When a neutral S vacancy in Mg3HgSTe3 [P3m1] (32-atom cell) is calculated with DFT (PBEsol), the mean radial displacement of the defect's first coordination shell (positive outward) is -0.056 Å and the maximum atomic displacement in the host lattice is 0.577 Å.

When a neutral vacant Se site (site 3 of 4) in monoclinic Hg4TiGeSe8 [C2] (supercell of 28 atoms) is calculated with r2SCAN meta-GGA, the mean radial displacement of the defect's first coordination shell (positive outward) is -0.672 Å and the maximum atomic displacement in the host lattice is 1.200 Å.